Computed values

| formula | space group | system | theory | result |
|---|---|---|---|---|
| CoFeSiZn | F-43m | - | DFT (PBE) | unit cell dimension a 5.786 angstrom; mass per unit volume 7.141 g/cm³; nearest-neighbor distance averaged over all atoms 2.505 angstrom; shortest center-to-vertex distance in the Co coordination polyhedron 2.505 angstrom; maximum distance from Co to its first-shell neighbors 2.505 angstrom |
| AgLiNbZr | Pmm2 | +1% biaxial strain in the (100) plane | PBEsol+D3(BJ)-ATM | average volume per atom 17.1 A^3/atom |
| Ge2IrPt | Pmc21 | - | DFT (PBE) | unit cell dimension a 3.724 angstrom; b-axis lattice constant 6.275 angstrom; c lattice constant 5.605 angstrom; mass per unit volume 13.50 g/cm³; nearest-neighbor distance averaged over all atoms 2.492 angstrom; shortest center-to-vertex distance in the Ge coordination polyhedron 2.492 angstrom |
| C2VZr | R-3m | - | DFT (PBEsol) | average volume per atom 10.6 A^3/atom |
| Ta3SiC4 | P-43m | +3% uniaxial strain along [001], other dimensions held | rev-vdW-DF2 | D(E) averaged from about 0.2 eV below to about 0.2 eV above EF 0.582 states/eV per atom |
| Co4B3 | C2/c | - | PET-OMat-S (machine-learned potential) | average volume per atom 8.3 A^3/atom |
| ordered Sn0.75Si0.25O2 | R-3 | - | DFT (PBE) | average volume per atom 10.6 A^3/atom |
| NNb | Fm-3m | - | DFT-LDA | D(E) averaged from about 0.2 eV below to about 0.2 eV above EF 0.464 states/eV per atom |